Calculated properties

At the AMSET without the carriers' screening of phonons (r2SCAN's bands fitted to HSE06's, with spin-orbit coupling) level, monoclinic AgCu2Sc3Se6 (#12) shows a mobility of electrons at 900 K by AMSET of 6 cm²/(V s), a peak power factor with electrons at 900 K by AMSET of 16.1 μW/(cm K²), a Seebeck coefficient with 10¹⁹ electrons per cm³ at 900 K by AMSET of -517 μV/K, a peak figure of merit with electrons at 900 K for an assumed lattice of 0.92, a mobility of electrons at 900 K by AMSET along the second-best axis of 7 cm²/(V s) and a rate at which polar phonons scatter electrons in the pure crystal at 900 K of 290.2 per ps.
At the AMSET without the carriers' screening of phonons (r2SCAN's bands fitted to HSE06's, with spin-orbit coupling) level, Cd2AsP (P21/c) (temperature: 900, bands: hse06, carriers: electrons, doping: 19) shows a mobility of electrons at 900 K by AMSET of 46 cm²/(V s), a mobility of electrons at 900 K by AMSET along the second-best axis of 50 cm²/(V s), a share of polar phonons in the pure crystal's scattering of electrons at 900 K of 92 %, a rate at which polar phonons scatter electrons in the pure crystal at 900 K of 102.1 per ps, a mobility with 10¹⁹ electrons per cm³ at 900 K by AMSET of 43 cm²/(V s) and a conductivity with 10¹⁹ electrons per cm³ at 900 K by AMSET of 69 S/cm.